{"compound": "tetragonal ScPtPd2", "space_group": "P4/mmm, tetragonal", "system": "under an applied pressure of 10 GPa", "method": "DFT-PBEsol", "electronic density of states near the Fermi level (within about 0.2 eV) [states/eV per atom]": 0.738, "⟨v_F⟩ [10⁵ m/s]": 3.647}
{"compound": "orthorhombic TaMo3", "space_group": "Immm, orthorhombic", "method": "DFT-r2SCAN", "electronic density of states near the Fermi level (within about 0.2 eV) [states/eV per atom]": 0.438, "⟨v_F⟩ [10⁵ m/s]": 7.613}
{"compound": "cubic Rh7In", "space_group": "Fm-3m, cubic", "method": "DFT-r2SCAN", "electronic density of states near the Fermi level (within about 0.2 eV) [states/eV per atom]": 1.015}
{"compound": "InB2AsSb2", "space_group": "P3m1", "method": "DFT-HSE06", "electronic density of states near the Fermi level (within about 0.2 eV) [states/eV per atom]": 0.226, "elastic stiffness constant C11 [GPa]": 143.2, "elastic stiffness constant C12 [GPa]": 41.00, "elastic stiffness constant C13 [GPa]": 8.57, "elastic stiffness constant C33 [GPa]": 39.23, "elastic stiffness constant C44 [GPa]": -2.10}
{"compound": "trigonal tin selenide", "space_group": "P3m1, trigonal", "system": "biaxially strained by +1.2% in the (0001) plane", "method": "rVV10", "remark": "doubtful: it relaxed to a cell whose proportions differ from the given one's by over 8%", "electronic density of states near the Fermi level (within about 0.2 eV) [states/eV per atom]": 0.050, "E_strained − E_unstrained [meV per atom]": 1.127, "avg. in-plane stress (+ = tension) [GPa]": 0.547}
{"compound": "tetragonal AlPt2Ga", "space_group": "I4/mmm, tetragonal", "method": "HISS", "electronic density of states near the Fermi level (within about 0.2 eV) [states/eV per atom]": 0.269, "⟨v_F⟩ [10⁵ m/s]": 12.43}
{"compound": "Sb3Al2P3As2", "space_group": "Imm2", "method": "DFT-r2SCAN", "electronic density of states near the Fermi level (within about 0.2 eV) [states/eV per atom]": 0.263}
{"compound": "SrNiZnGa", "space_group": "R3m", "system": "on the lattice of SrAgZnGa", "method": "WC", "electronic density of states near the Fermi level (within about 0.2 eV) [states/eV per atom]": 0.604, "⟨v_F⟩ [10⁵ m/s]": 4.639}
{"compound": "cubic HfAl7", "space_group": "Fm-3m, cubic", "method": "DFT-r2SCAN", "electronic density of states near the Fermi level (within about 0.2 eV) [states/eV per atom]": 0.508}
{"compound": "cubic PtIn4", "space_group": "Pm-3m, cubic", "method": "SOGGA", "electronic density of states near the Fermi level (within about 0.2 eV) [states/eV per atom]": 0.508}
{"compound": "hexagonal Zr2Se", "space_group": "P63/mmc, hexagonal", "method": "vdW-DF3-opt1", "electronic density of states near the Fermi level (within about 0.2 eV) [states/eV per atom]": 0.521}
{"compound": "tetragonal BaHgAsH", "space_group": "P4/nmm, tetragonal", "system": "biaxially strained by -1.5% in the (001) plane", "method": "DFT (LDA)", "electronic density of states near the Fermi level (within about 0.2 eV) [states/eV per atom]": 0.110, "E_strained − E_unstrained [meV per atom]": 1.680, "avg. in-plane stress (+ = tension) [GPa]": -0.804}
{"compound": "hexagonal Ta3W2N5", "space_group": "P-6m2, hexagonal", "method": "DFT-HSE06", "electronic density of states near the Fermi level (within about 0.2 eV) [states/eV per atom]": 0.282}
{"compound": "delafossite PtCoO2", "method": "LAK", "electronic density of states near the Fermi level (within about 0.2 eV) [states/eV per atom]": 0.112}
{"compound": "NaCl-type chromium monocarbide", "method": "SOGGA", "electronic density of states near the Fermi level (within about 0.2 eV) [states/eV per atom]": 1.079, "⟨v_F⟩ [10⁵ m/s]": 2.803, "spin polarisation near the Fermi level [%]": 37.74, "max. atomic spin moment m_s [Bohr magnetons]": 0.732}
{"compound": "orthorhombic Cu3Al5", "space_group": "Cmm2, orthorhombic", "method": "DFT-r2SCAN", "remark": "doubtful", "electronic density of states near the Fermi level (within about 0.2 eV) [states/eV per atom]": 0.301}
{"compound": "D022 VNi3", "system": "biaxially strained by -0.75% in the (001) plane", "method": "DFT-r2SCAN", "electronic density of states near the Fermi level (within about 0.2 eV) [states/eV per atom]": 0.627, "⟨v_F⟩ [10⁵ m/s]": 2.916, "E_strained − E_unstrained [meV per atom]": 1.354, "avg. in-plane stress (+ = tension) [GPa]": -2.572}
{"compound": "tetragonal SrPtGe3", "space_group": "I4mm, tetragonal", "system": "+2.4% axial strain in the [001] direction", "method": "r2SCAN+SOC", "electronic density of states near the Fermi level (within about 0.2 eV) [states/eV per atom]": 0.296, "E_strained − E_unstrained [meV per atom]": 3.273, "uniaxial stress σ (positive in tension) [GPa]": 2.208}
{"compound": "Cu3Au-type TiIr3", "method": "mBEEF", "electronic density of states near the Fermi level (within about 0.2 eV) [states/eV per atom]": 0.639, "⟨v_F⟩ [10⁵ m/s]": 4.969}
{"compound": "orthorhombic Rh4AgLi", "space_group": "Pmmm, orthorhombic", "system": "applied [010]–[001] shear of +3.6%", "method": "DFT-HSE06", "electronic density of states near the Fermi level (within about 0.2 eV) [states/eV per atom]": 0.652, "E_strained − E_unstrained [meV per atom]": 5.319, "shearing stress (τ) [GPa]": 3.365}
{"compound": "orthorhombic La2PtCu", "space_group": "Amm2, orthorhombic", "system": "biaxially strained by -2.4% in the (100) plane", "method": "DFT-r2SCAN", "electronic density of states near the Fermi level (within about 0.2 eV) [states/eV per atom]": 0.858, "⟨v_F⟩ [10⁵ m/s]": 4.092, "E_strained − E_unstrained [meV per atom]": 6.487, "avg. in-plane stress (+ = tension) [GPa]": -1.787}
{"compound": "orthorhombic niobium", "space_group": "Fddd, orthorhombic", "method": "DFT (LDA)", "electronic density of states near the Fermi level (within about 0.2 eV) [states/eV per atom]": 1.127, "⟨v_F⟩ [10⁵ m/s]": 5.620}
{"compound": "monoclinic Pb2Ge3", "space_group": "C2/m, monoclinic", "system": "keeping the Sn2Ge3 lattice", "method": "SOGGA", "electronic density of states near the Fermi level (within about 0.2 eV) [states/eV per atom]": 0.138}
{"compound": "CsCl-type ruthenium monosilicide", "system": "applied [110]–[001] shear of +3.38%", "method": "DFT-PBEsol", "electronic density of states near the Fermi level (within about 0.2 eV) [states/eV per atom]": 0.108, "E_strained − E_unstrained [meV per atom]": 3.921, "shearing stress (τ) [GPa]": 3.066}